iron(III) oxide in Ia-3, #206 by HSE => calculated band gap 2.3 eV [observed: band gap 1.9 eV (β)]